Within PBEsol on HSE06 geometries, the Nb_Hf–H_i pair in monoclinic HfO2 in P21/c (charge -1, spin 1/2, about C1 symmetry, nucleus: H with 1 Nb at 1.76 Å and 1 Hf at 2.26 Å, part of the defect, 1.76 Å from the atom with the most spin) is found to have a ¹H isotropic hyperfine coupling constant of -29.4 MHz, a T(¹H) (A∥ = A_iso + 2T) of 7.85 MHz and a Voronoi atomic spin population ρ of 0.000 electrons.

Within DD-PBE0 on HSE06 geometries, the Ti_Hf–H_i pair in ordered Hf0.5Zr0.5O2 in Pc (polar orthorhombic phase, Hf and Zr in alternate (001) planes, charge -3, spin 1, about C1 symmetry, nucleus: H with 1 Hf at 1.97 Å, 1 Zr at 1.97 Å and 2 O at 2.15 to 2.17 Å, part of the defect, 2.64 Å from the atom with the most spin) is found to have a ¹H isotropic hyperfine coupling constant of -1.29 MHz, a T(¹H) (A∥ = A_iso + 2T) of 4.10 MHz and a Voronoi atomic spin population ρ of 0.020 electrons.

Within DD-PBE0 on HSE06 geometries, the H_i–H_i pair in c-BN (charge +1, spin 1/2, about C3v symmetry, nucleus: H with 1 N at 0.98 Å and 1 B at 1.42 Å, part of the defect, 2.73 Å from the atom with the most spin) (remark: this charge is never the stable one) is found to have a ¹H isotropic hyperfine coupling constant of -9.98 MHz, a T(¹H) (A∥ = A_iso + 2T) of 11.1 MHz and a Voronoi atomic spin population ρ of 0.015 electrons.

Within PBEsol on HSE06 geometries, the Al_Zr–H_i pair in monoclinic ZrO2 (charge -1, spin 1/2, about C1 symmetry, nucleus: H with 1 O at 0.97 Å, part of the defect, 2.6 Å from the atom with the most spin) (remark: this charge is never the stable one) is found to have a ¹H isotropic hyperfine coupling constant of 2.90 MHz, a T(¹H) (A∥ = A_iso + 2T) of 1.62 MHz and a Voronoi atomic spin population ρ of 0.007 electrons.

The V_Ge–H_i pair in α-Ge (at the measured lattice, charge 0, spin 1/2, about Cs symmetry, nucleus: H with 1 Ge at 1.54 Å, part of the defect, 2.75 Å from the atom with the most spin) was studied in DD-PBE0 on HSE06 geometries (remark: probably depends on the cell's size; sensitive to the k-mesh; rough, as it's sensitive to the k-mesh), where its ¹H isotropic hyperfine coupling constant equals -1.24 MHz and its T(¹H) (A∥ = A_iso + 2T) equals 1.75 MHz.

The Hf_Al–H_i pair in theta-Al2O3 in C2/m (charge +1, spin 1/2, on the Al site with 6 O at a mean 1.93 Å, about Cs symmetry, nucleus: H with 1 O at 1.09 Å and 1 Hf at 2.48 Å, part of the defect and with the most spin) was studied in HSE (remark: this charge is never the stable one), where its ¹H isotropic hyperfine coupling constant equals 131 MHz, its T(¹H) (A∥ = A_iso + 2T) equals 26.5 MHz, its Voronoi atomic spin population ρ equals 0.347 electrons, its local s-channel spin population (PAW-sphere projection) equals 0.035 electrons and its spin-up minus spin-down p occupation in the atom's PAW sphere equals 0.019 electrons.

Within DD-PBE0 on HSE06 geometries, the B_Si–H_i pair in tetragonal HfSiO4 in I41/amd (charge -1, spin 1/2, about C1 symmetry, nucleus: H with 1 O at 0.97 Å, part of the defect, 2.1 Å from the atom with the most spin) (remark: this charge is never the stable one) is found to have a ¹H isotropic hyperfine coupling constant of -0.01 MHz, a T(¹H) (A∥ = A_iso + 2T) of 2.47 MHz and a Voronoi atomic spin population ρ of 0.003 electrons.

Mg on Ti's site next to interstitial H in tetragonal SrTiO3 in I4/mcm (charge 0, spin 1/2, about C1 symmetry, nucleus: H with 1 O at 0.97 Å, 1 Mg at 2.00 Å and 2 Sr at 2.43 to 2.44 Å, part of the defect, 2.69 Å from the atom with the most spin) was studied in DD-PBE0 on HSE06 geometries (remark: this charge is never the stable one; some of the distortion may be the host's own), where its ¹H isotropic hyperfine coupling constant equals 0.15 MHz, its T(¹H) (A∥ = A_iso + 2T) equals 2.60 MHz and its Voronoi atomic spin population ρ equals -0.001 electrons.

Within r2SCAN on HSE06 geometries, Y on Ti's site next to interstitial H in anatase TiO2 in I41/amd (charge +1, spin 1/2, about Cs symmetry, nucleus: H with 1 O at 0.97 Å, part of the defect, 4.98 Å from the atom with the most spin) (remark: a lower, rearranged state exists) is found to have a ¹H isotropic hyperfine coupling constant of -0.02 MHz, a T(¹H) (A∥ = A_iso + 2T) of 0.54 MHz and a Voronoi atomic spin population ρ of 0.000 electrons.